First-principles data

## ferroelectric LiTaO3 (11-20) (R3c), d_slab = 5.1 Å
DFT-PBEsol results
remark: doubtful
minimum distance between any two atoms: 1.797 Å

## Mg1 Sb1 Se3 (R-3), two-dimensional crystal, 3-layer stack
PBE+D3 results
conduction band minimum below the vacuum level: 4.95 eV